DFT results

Crystal, Case, Method, Remark, Result
4H-CdTiO3, "stress-free, space group Cc", r2SCAN+rVV10, not checked against measurements; the 4H hexagonal cell's phonons weren't tested, mean bond length of Cd 2.275 Å; effective coordination number of Cd 5.1; mean bond length of Ti 1.955 Å; effective coordination number of Ti 5.7
(10-10)-oriented 180° domain wall in CdSe with the wurtzite structure, the zigzag inversion boundary IDB*, r2SCAN+rVV10, -, mean bond length of Cd (inside a domain) 2.643 Å; mean bond length of Cd (at the wall) 2.643 Å; mean bond length of Cd (at the moving wall's transition state) 2.626 Å